Computed values

Task: estimate the vdW-DF3-opt2 result for the (100) orthorhombic MgPb2SSe2 surface [Imm2, No. 44] (film 8.1 angstroms in thickness) (remark: doubtful: it includes the strain energy of another functional's geometry).
Answer: surface formation energy 0.55 J/m^2